* NbZn₅ (space group P4/mmm), (0 0 1) slab: r2SCAN meta-GGA surface energy 0.9 J/m2
* Ti₂VO₆ (space group P4₂/mnm), (1 0 0) slab: r2SCAN meta-GGA surface energy 0.8 J/m2
* Ca₄Ti₄O₁₁ (space group P1), (1 1̄ 1) slab: r²SCAN+rVV10 surface energy 1.3 J/m2
* Ba₁₅Cu₃₂SnO₃₂ (space group I4̄m2), (0 0 1) slab: r2SCAN meta-GGA surface energy 0.8 J/m2
* calcium ferrite-type CaAl₂O₄ (space group Pnma), (0 0 1) slab: r²SCAN+rVV10 surface energy 1.9 J/m2
* Ag₃SeF₂ (space group Immm), (0 1 1) slab: r²SCAN+rVV10 surface energy 0.6 J/m2
* D022 Pd₃Tl, (1 1 1) slab: r2SCAN meta-GGA surface energy 1.3 J/m2
* YRhO₃ (space group Pnma), (0 1 1) slab: DFT (PBEsol) (remark: may be polar) surface energy 1.9 J/m2
* Ti₆C (space group P3̄1m), (112̄1) slab: r2SCAN meta-GGA surface energy 2.3 J/m2
* Sc2ZrAg (space group P4/mmm), (111) surface: r2SCAN meta-GGA surface energy 1.4 J/m2
* CrVO4-type InPO₄, (1 1 2) slab: r2SCAN meta-GGA surface energy 0.7 J/m2
* C₂N₂Se (space group Cmce), (0 0 1) slab: r²SCAN+rVV10 surface energy 0.1 J/m2
* spinel Zn₂SnO₄, (1 0 0) slab: r2SCAN meta-GGA surface energy 1.2 J/m2
* CsCl-type USb, (1 1 0) slab: r2SCAN meta-GGA surface energy 0.6 J/m2
* Zr₄O (space group Pm3̄m), (1 0 0) slab: r2SCAN meta-GGA surface energy 1.6 J/m2
* Cu₈AgAl₂₇As₁₈Se₁₈ (space group P4̄m2), (0 0 1) slab: r2SCAN meta-GGA surface energy 0.6 J/m2
* olivine-type Mg₂SnSe₄, (1 0 0) slab: r²SCAN+rVV10 surface energy 0.4 J/m2
* LuB12 (space group Fm-3m), (210) surface: r2SCAN meta-GGA surface energy 2.9 J/m2
* Hf₄AlN₂ (space group Cmcm), (0 0 1) slab: r2SCAN meta-GGA surface energy 2.0 J/m2
* Cu₂ZnGeSe₄ (space group I4̄), (1 1 0) slab: r²SCAN+rVV10 (remark: may be polar) surface energy 0.6 J/m2
* PbSn₃ (space group P4̄m2), (2 1 0) slab: r²SCAN+rVV10 surface energy 0.7 J/m2
* Pd12AgBi3 (space group P4/mmm), (112) surface: r2SCAN meta-GGA surface energy 1.2 J/m2
* Ti₃RhC₂ (space group P6₃/mmc), (202̄1) slab: r2SCAN meta-GGA surface energy 2.3 J/m2
* MnNi7 (space group P4/mmm), (111) surface: r2SCAN meta-GGA surface energy 2.3 J/m2